DFT results

crystal  space group  case  theory  result  experiment
RbAgI2  P-3m1  under 4 GPa pressure  DFT-PBEsol  (V − V0)/V0 -11.79 %  -
4H-SiC  -  (0001) plane strained biaxially by -2.4%  PBE0  calculated min. direct gap 5.235 eV  unstrained SiC (3C, F-43m): smallest direct gap 6.0 eV (298 K)
ZrN  P6_3/mmc  (0001) plane strained biaxially by -1.5%  DFT-PBEsol  density of electronic states g(E) within roughly 0.2 eV on either side of the Fermi level 0.277 states/eV per atom; strain energy 10.13 meV/atom; average in-plane stress (σxx + σyy)/2 (tensile > 0) -9.067 GPa  -
ZrSe2  Fm-3m  -  DFT-PBE  atomic volume 23.9 A^3/atom  -